Computed values

Task: estimate the r²SCAN result for Ag4SeTe [Amm2] (remark: metallic, and in good metals electrons carry most of the heat).
Answer: bulk-to-shear modulus ratio 4.71, longitudinal sound velocity vL 3.00 km/s, shear-wave speed cs 1.22 km/s, Debye sound velocity vD 1.38 km/s, TD 145 K and minimum phonon thermal conductivity 0.38 W/(m K)

Q: What does r2SCAN+rVV10 give for BaMnSe4Sr2 [Cmcm]?
A: The bulk-to-shear modulus ratio is 2.05, the longitudinal sound velocity vL is 3.87 km/s, the shear-wave speed cs is 2.11 km/s, the Debye sound velocity vD is 2.35 km/s, the TD is 225 K and the minimum phonon thermal conductivity is 0.47 W/(m K).

Q: What does r²SCAN give for iridarsenite (iridium diarsenide)?
A: The bulk-to-shear modulus ratio is 1.51, the longitudinal sound velocity vL is 5.43 km/s, the shear-wave speed cs is 3.22 km/s, the Debye sound velocity vD is 3.57 km/s, the TD is 408 K and the minimum phonon thermal conductivity is 0.97 W/(m K).

Q: What does r²SCAN give for As4Mg3Ni4 [Immm] (remark: metallic, and in good metals electrons carry most of the heat)?
A: The bulk-to-shear modulus ratio is 2.77, the longitudinal sound velocity vL is 5.28 km/s, the shear-wave speed cs is 2.61 km/s, the Debye sound velocity vD is 2.93 km/s, the TD is 355 K and the minimum phonon thermal conductivity is 0.97 W/(m K).

Task: estimate the r²SCAN result for HfZr3N2 [P-3m1] (remark: metallic, and in good metals electrons carry most of the heat).
Answer: bulk-to-shear modulus ratio 1.99, longitudinal sound velocity vL 5.74 km/s, shear-wave speed cs 3.15 km/s, Debye sound velocity vD 3.51 km/s, TD 414 K and minimum phonon thermal conductivity 1.0 W/(m K)

Task: estimate the r²SCAN result for Rh2Ti [Pnma] (remark: metallic, and in good metals electrons carry most of the heat).
Answer: bulk-to-shear modulus ratio 2.82, longitudinal sound velocity vL 5.87 km/s, shear-wave speed cs 2.88 km/s, Debye sound velocity vD 3.23 km/s, TD 397 K and minimum phonon thermal conductivity 1.1 W/(m K)

Q: What does r²SCAN give for NbPdTi [P4/nmm] (remark: metallic, and in good metals electrons carry most of the heat)?
A: The bulk-to-shear modulus ratio is 3.45, the longitudinal sound velocity vL is 5.14 km/s, the shear-wave speed cs is 2.35 km/s, the Debye sound velocity vD is 2.65 km/s, the TD is 310 K and the minimum phonon thermal conductivity is 0.85 W/(m K).

Task: estimate the r²SCAN result for CaBi2O3(TeO3) [R3].
Answer: bulk-to-shear modulus ratio 3.64, longitudinal sound velocity vL 2.87 km/s, shear-wave speed cs 1.29 km/s, Debye sound velocity vD 1.45 km/s, TD 172 K and minimum phonon thermal conductivity 0.48 W/(m K)